- hydrogen interstitial defect in a-Ga-Zn-O, Ga/Zn = 1/1, charge 0, with H bonded to Zn at 1.68 Å, and 2.38 Å from the nearest O: r²SCAN (remark: a learned potential made the glass) Q_B(H) -0.14 e